DFT results

Calculations on the recoil ejection of Si from the surface of bare 4H-SiC(11-20) (outward normal impulse on the silicon atom, bound to the surface via 3 carbon neighbors and recessed 0.23 Å from the highest atom, recoil energy 14.0 eV, one trajectory in a 1.07 nm² cell at 0 K) with r²SCAN molecular dynamics yield a largest force drawing Si back toward the surface of 4.98 eV/Å, a silicon height increase Δh at peak force of 2.05 Å, an exit angle relative to the surface normal as the silicon breaks free of 40 deg, an in-plane E_k of the Si recoil as it escapes the surface of 0.56 eV, a slab kinetic energy at the moment of Si escape of 0.98 eV and a maximum substrate atom displacement at the moment of Si escape of 0.72 Å.